At the DFT-r2SCAN level, Hf$_{5}$ZrN$_{6}$ (hafnium zirconium nitride) (space group C2/m) shows a V/N of 11.6 Å3/atom. At the DFT-PBE level, InAlO$_{3}$ (indium aluminum oxide) (space group R3c) shows an ε$_{s}$ of 14.2. According to DFT-r2SCAN, cubic LiI has a mean clamped-ion dielectric constant of 3.807, a n$_{avg}$ (long-wavelength limit, mean over directions) of 1.951 and a refractive index difference n$_{e}$ − n$_{o}$ of 0.000. As measured, it has an electronic permittivity of 3.8 and a refractive index of 1.955 (NaCl type, at 589 nm, 291 K). At the DFT (LDA) level, C substituting for N (site 2 of 2) in BN (space group P-6m2) (12.5% C) (remark: doubtful: the moment doesn't fit the electron count, so bands are partly filled on this k-mesh) shows a net μ$_{spin}$ per cell of 0.876 μB and a maximum site-projected spin moment of 0.150 μB. At the PET-MAD-S 1.6 (machine-learned potential) level, a (100)-oriented surface of intermetallic TiW$_{2}$ (space group C2/m) (7.8 Å film) shows a surface energy per unit area of 3.34 J m⁻². At the AM05 level, chlorine on the selenium site in AgSnSe$_{2}$ (silver tin selenide) (space group R$\bar{3}$m) (1 in 14) (remark: doubtful: it includes the strain energy of another functional's geometry) shows a ΔE$_{sub}$ of -0.36 eV. At the DFT-PBEsol level, the (11-20) surface of InAlPAs (space group P3m1) (6.1 Å film) shows an ionization potential of 5.49 eV. At the DFT-r2SCAN level, a 2D slab of ordered GaTe$_{0.5}$S$_{0.5}$ shows an a of 3.871 Å, a unit-cell edge length b of 6.626 Å, an average nearest-neighbor distance of 2.427 Å, a distance between the outermost atomic planes of 5.119 Å and a mean interatomic distance between tellurium and its 3 nearest neighbouring atoms of 2.642 Å.